La3NbO7 (space group No. 63) by PBEsol → theoretical Eg (direct) 3.104 eV
HfTiO4 (space group C2/m), +2% biaxial strain in the (010) plane by HSE06 → theoretical Eg (direct) 4.452 eV